DFT results

Compound, Method, Remark, Reaction energy (each species adsorbed separately) [eV]
adsorbed Ru(CH3)Cl3 + adsorbed H → adsorbed RuCl3 + adsorbed CH4 on Al-terminated RuAl(100), r²SCAN+rVV10//rev-vdW-DF2, this method puts whole depositions too far uphill; a bond is so stretched that an adsorbate may be little more than its pieces, 0.25